First-principles data

| crystal | symmetry | case | theory | surface formation energy [J/m2] |
|---|---|---|---|---|
| NbCoAl | Pnma | (1 0 0) surface plane, 9.0-Å-thick slab | DFT (PBEsol) | 2.57 |